First-principles data

crystal & symmetry & system & functional & remark & result \\
\hline
gaseous Co(OAc)3 & - & name: tris(acetato)cobalt & ωB97X-D3(BJ) & - & Co-O distance (center to ligand) 1.917 Å; smallest O-Co-O angle 68 degrees; largest O-Co-O angle 165 degrees \\
O vacancy with added F near the amorphous HfO2/amorphous SiO2 interface & - & 2.7 Å from interface 1 on the amorphous HfO2 side & DFT (r2SCAN) & one site in one model; a metastable level in HSE06; the glass itself may hold the carrier; the same calculation in HSE06 missed its lab check & transition level above valence band of amorphous HfO2 (+1/0) 4.03 eV \\
bond scission of adsorbed CH3CH2CH2CH that gives CH3CH2CH2C* and H* on iridium (100) & - & - & r2SCAN+rVV10//rev-vdW-DF2 & the same calculation in rev-vdW-DF2 missed its lab check & activation barrier from the adsorbed reactant 0.10 eV \\
monoclinic (P21/c) HfO2 with Sr on 3.12% of the cation sites and W on 3.12% of the cation sites & - & stress-free, one quasi-random Hf30SrWO64 cell & hybrid DFT (HSE06) & not checked against measurements & computed band gap (counting any defect levels) 3.78 eV \\
hexagonal La2O3 & - & lanthanum-site zirconium paired with oxygen-site fluorine, charge -1, spin 1/2, on the O site with 6 La at a mean 2.73 Å, about C1 symmetry, nucleus: La with 7 O at 2.31 to 2.78 Å, 6.68 Å from the atom with the most spin & r2SCAN on HSE06 geometries & the cell is far too small for this state & net spin on the atom (in its Voronoi cell) 0.005 electrons \\
ordered Hf0.5Zr0.5O2 & Pc, #7 & oxygen-site sulfur, O site, 1 Hf + 2 Zr neighbours at a mean 2.11 Å, net moment 0 μB at charge 0 and 1 μB at charge -1, metastable form at charge 0 & DFT (r2SCAN) & this method missed its lab check & transition level above valence band (0/-1) 4.42 eV; transition level below conduction band (0/-1) 0.04 eV \\
rutile O2Ti & P42/mnm, #136 & titanium-site rhodium, net spin moment: 3 μB for charge +2, 2 μB for charge +1 & DFT (r2SCAN) & depends on the cell's size; such values missed their lab check & effective phonon energy (charge +2, along the +2/+1 configuration coordinate) 31 meV; relaxation energy (charge +1, from the geometry of charge +2) 0.68 eV; Huang Rhys factor (charge +1, from the geometry of charge +2) 17; effective phonon energy (charge +1, along the +2/+1 configuration coordinate) 30 meV; emission width at 0 K (electron capture at charge +2) 0.46 eV \\
tetragonal (P42/nmc) Hf0.5Zr0.5O2 with Y on 6.25% of the cation sites and P on 6.25% of the cation sites & - & stress-free, one quasi-random Hf14Zr14Y2P2O64 cell & r2SCAN+rVV10 & the tetragonal cell is distorted, and is tetragonal only on average & volume per cation site 33.63 Å³ \\
reaction HI* → H* + I* on Al/Rh-terminated RhAl(110) precovered with 4.9 I per nm² & - & slab cell with a surface area of 1.01 nm² & harmonic transition-state theory on RPBE//rev-vdW-DF2 & an adsorbed state may be short-lived; a lower path, on which other bonds change too, may exist; the reactant is unbound in this method, so this means little & log10 of the forward rate constant in s⁻¹ (200 °C) 6.6; log10 of the forward rate constant in s⁻¹ (300 °C) 7.6; log10 of the forward rate constant in s⁻¹ (400 °C) 8.3 \\
OH-terminated α-cristobalite SiO2(101) with 4.9 single Si-OH groups per nm² & - & band of the scissor of OH2 bonded to La (one mode per cell) at the reacting site before the step La-O-H* + HfCl4 → La-O-HfCl3* + HCl (earlier: LaCp3 binds at O-H and loses Cp as CpH, then H2O replaces the grafted group's Cp with OH, releasing CpH (twice)), 1.6 nm² per periodic cell & DFT-PBEsol & not checked against measurements; other bonds also changed, which the equation doesn't show & infrared intensity (per cell, field normal to the surface) 28 km/mol \\
gas-phase ligand exchange Cu(acac)2 + SiH(CH3)3 → CuH(acac) + Si(CH3)3(OC(CH3)(CHC(CH3)(O))) & - & acac: acetylacetonate & PW6B95-D3(BJ)//ωB97X-D3(BJ) & not checked against measurements; the saddle lies below the separated products & activation enthalpy at 298 K (from separated reactants, doublet path) 86.2 kJ/mol \\
hydroxylated m-HfO2(-111) surface with 2.3 nm⁻² terminal and 2.3 nm⁻² bridging OH & - & reaction O-H* + BH3 → O-BH2* + H2 (first ligand exchange), A_cell = 1.31 nm² & r2SCAN+rVV10 & other bonds change too & change in the cell's outward dipole (at the transition state, from the surface before the step) 0.07 e Å; highest occupied level of the slab (after the step, with any gaseous product gone, relative to vacuum) -6.88 eV; lowest unoccupied level of the slab (after the step, with any gaseous product gone, relative to vacuum) -2.23 eV; change in the cell's outward dipole (after the step, with any gaseous product gone, from the surface before the step) -0.03 e Å \\
Rh(hfac) adsorbed on Rh(100) & - & hfac: hexafluoroacetylacetonate & rev-vdW-DF2 & a bond is so stretched that an adsorbate may be little more than its pieces & net Bader charge on the adsorbate -0.94 e; work function change on adsorption (one adsorbate per 1.82 nm²) 0.13 eV; highest harmonic wavenumber of the adsorbate 3078 cm-1 \\
Co substituting for Si at the (112)[1-10] symmetric tilt grain boundary in C11b WSi2 & - & substituting for Si 2.8 Å from the boundary plane, one solute atom per 0.82 nm² & DFT (r2SCAN) & not checked against measurements & segregation energy from a substitutional site in bulk WSi2 (negative if bound) -0.32 eV \\
OH- and H-covered GaAs(110), each outermost Ga bearing one OH and each outermost As one H & - & reaction O-H* + WF6 → O-WF5* + HF (first ligand exchange), in-plane supercell area 1.35 nm² & RPBE//r2SCAN+rVV10 & not checked against measurements & adsorption energy before reaction (negative if bound) 0.40 eV; reaction energy (from the separated reactants to the separated products) -0.20 eV; reaction energy (from the separated reactants to the adsorbed products, before desorption) -0.54 eV; desorption energy of the gaseous product 0.34 eV \\
solid [Cu(acac)2] complex & - & molecular crystal, space group P21/c, Z = 2 in the primitive cell & PBE0-D4//rev-vdW-DF2 & the same calculation in rev-vdW-DF2 missed its lab check on differences between like compounds; melting and decomposition are ignored; this method overstates metal-organics' vapor pressures, on average over tenfold & log10 of the vapor pressure in Pa (100 °C) 0.2 \\
Cu2O & Pn-3m, #224 & manganese in an interstitial position, Δμ_i = 0 for all elements, relative to the elemental phases & r2SCAN with HSE06 band edges & a lower state may be missing; the guest may have taken a host atom's site; not checked against measurements & formation energy with Fermi level in mid gap 0.97 eV; most stable charge with Fermi level in mid gap 1 e \\
amorphous InGaO_x (In/Ga = 1/1) & - & In atom (bonded to 5 O; 2.06 Å from the defect) at an O vacancy (charge +2; the missing O was bonded to 1 In and 2 Ga; nearest metals Ga at 1.7 Å, Ga at 1.8 Å, In at 2.1 Å, Ga at 2.9 Å and Ga at 3.2 Å) & HSE06 on r2SCAN geometries & such values missed their lab check, which had only other elements; a learned potential made the glass; includes a lasting rearrangement of the glass & quadrupole coupling C_Q of ¹¹⁵In -324 MHz \\
CH3CH2CH adsorbed on Al-terminated Ni2Al3(10-11) & - & - & rev-vdW-DF2 & - & shortest bond from adsorbate C to surface Al 2.04 Å; longest C-H bond length within the adsorbate 1.11 Å; longest C-C bond length within the adsorbate 1.53 Å \\
3R-MoS2 & R3m & Br on S's site, on the 3a site with 3 Mo neighbours at a mean 2.40 Å & hybrid DFT (HSE06) & this method missed its lab check on levels & zero phonon line (hole capture at charge 0) 0.87 eV; relaxation energy (hole capture at charge 0) 0.13 eV; mean phonon energy (hole capture at charge 0) 29 meV; lower bound on the Huang Rhys factor (hole capture at charge 0) 4.6; classical barrier to nonradiative capture (hole capture at charge 0) 0.99 eV; emission peak if radiative (hole capture at charge 0) 0.73 eV \\
Mo(110) bearing 0.5 ML O at threefold hollow sites in a (2×1) arrangement & - & band of the rock of CH3 bonded to Si (mixed with the antisymmetric Si-C stretch of CH3 bonded to Si; the 2nd highest in wavenumber of 3 such; 2 modes per cell) at the reacting site after the step SiMe3(NMe2) → SiMe3* + NMe2*, 1.1 nm² per periodic cell & r2SCAN+rVV10 & the product may have lower forms & share of the named motion in the band 45 % \\
otherwise Cl-covered Ge(001)-2×1 & - & reaction CH3* + H* → CH4(g) (recombinative desorption) at the two atoms of one dimer (Ge-CH3 and Ge-H), 2.56 nm² cell & transition-state theory on HSE06-D3(BJ)//r2SCAN+rVV10 with a ωB97M-V cluster correction & r2SCAN+rVV10 missed its lab check on barriers & log10 of the rate constant of crossing the barrier in s⁻¹ (from the start of the path, 300 °C) -9.3; log10 of the rate constant of crossing the barrier in s⁻¹ (from the start of the path, 400 °C) -5.9; log10 of the rate constant of crossing the barrier in s⁻¹ (from the start of the path, 500 °C) -3.3 \\
Si dangling bond back-bonded to two Si atoms and one O atom near the interface of a Si(001)/SiO2/Al-doped HfO2 stack & - & 0.4 Å into the Si from interface 4, the lower (001) face of Si against SiO2, total charge 0, reaction: Si• + H2 → Si-H + H & HISS + transition-state theory with a kT/h prefactor & one path at one site in one model; the released atom ends up bonded, not free; an end point may not be fully relaxed; the path dips below its start; the reactants have a lower arrangement; the same calculation in HSE06 missed its lab check & log10 of the zero-point-corrected forward rate per second (at 125 °C) 5.3; log10 of the zero-point-corrected forward rate per second (at 400 °C) 8.7 \\
amorphous Ga-Zn oxide (Ga:Zn = 1:1) & - & Zn atom (neighbours O at 1.93, 1.99 and 2.00 Å; H at 1.70 Å; nearest metal Zn at 2.80 Å; 1.7 Å from the defect) at an O vacancy holding one H (charge 0; as H on metal; the missing O was bonded to 1 Ga and 2 Zn; nearest metals Zn at 1.6 Å, Ga at 1.9 Å, Zn at 1.9 Å, Ga at 3.3 Å and Ga at 3.4 Å) & LAK on r2SCAN geometries & a learned potential made the glass; this form is never the stable one in HSE06 & net s spin on the atom (in its PAW sphere) 0.011 electrons; net p spin on the atom (in its PAW sphere) 0.013 electrons; net d spin on the atom (in its PAW sphere) 0.005 electrons \\
NTa & P-6m2, #187 & P at a vacancy trap on the N sublattice, P adjacent to 6 Ta and 8 N & DFT (r2SCAN) & - & Bader charge of P -1.26 e; Bader volume of P 13.8 Å³ \\
bare Ru(0001) & - & band of the Ru-C stretch of C bonded to Ni, O and Ru (mixed with the motion of the slab's own bonds; skeletal bend at Ni bonded to three C and three Ru; 2 modes per cell) at the reacting site after the step Ni(CO)4 → Ni(CO)3* + CO*, 1.0 nm² cell & DFT-PBEsol & not checked against measurements; the product may have lower forms & infrared intensity (per cell, field normal to the surface) 0.7 km/mol \\
SiGe (F-43m) with Be on 1.56% of the Si sites (3.7×10²⁰ cm⁻³) & - & ordered alloy, periodic array of neutral dopants, at the undoped r2SCAN lattice, no spin-orbit coupling & TASK on r2SCAN geometries & the same calculation in HSE06 missed its lab check & computed change in the band gap (undoped host with as many holes in jellium) 0.018 eV; optical effective mass (undoped host with as many holes in jellium) 0.294 m_e; unscreened plasma energy (undoped host with as many holes in jellium) 1.85 eV \\
a single Ir adatom on Re(0001) & - & - & r2SCAN+rVV10 & this method missed its lab check on metal adatoms & adsorption energy from the free atom (negative if bound) -6.796 eV \\
Zn-doped antipolar orthorhombic Pbca Hf0.5Zr0.5O2 with 3.12% Zn on the cation sites and 1.56% charge-compensating O vacancies on the O sites & - & 0% biaxial strain relative to the polar phase's (001) plane, lowest-energy orientation for this phase, one Zr16Hf15ZnO63 SQS cell & DFT (LDA) & not checked against measurements & energy relative to the polar Pca21 film -10.0 meV per formula unit \\
aqueous species TeO(C2H3O2)2(OH)3⁻ & - & octahedral, singlet, ligand bound by 2 carboxyl O; ligand, in any protonation state: acetate & ωB97M-V/SMD//B3LYP-D4 with no outer waters & - & lowest Wiberg bond order from Te to the ligand's carboxyl O 0.38; highest Wiberg bond order from Te to the ligand's carboxyl O 0.40; Wiberg bond order from Te to oxo 0.98; lowest Wiberg bond order from Te to hydroxide 0.60; highest Wiberg bond order from Te to hydroxide 0.64 \\
short-circuited TaC(111)/ZrO2(001)/TaC(111) capacitor with a polar Pca2_1 film and C-terminated electrodes & - & abrupt monodomain MFM stack, ferroelectric of 8 cation layers, rs-TaC strained to its lattice, P with respect to cubic fluorite & RPBE on r2SCAN+rVV10 geometries & the same calculation in r2SCAN+rVV10 missed its lab check; an electrode reconstructed; includes any change in the interface's bonding & change in the electron barrier on polarization switching (pointing away from the electrode minus toward it) -0.37 eV \\
second transition state in the aqueous oxidation of the Si-Si bond of SiH3-SiH3 (a cluster model of silicon) by HO2⁻ & - & 1 further explicit water, etchant at 1 mol/L, multistep oxidation; at this point: Si-O forms, Si-Si breaks and O-O breaks & ωB97M-V/SMD//B3LYP-D4 & - & Si-Si Wiberg bond order (bond to the leaving group) 0.69; intrinsic atomic orbital charge on the central Si 0.29 e; intrinsic atomic orbital charge on the leaving Si 0.68 e; Si-O Wiberg bond order (forming bond) 0.17 \\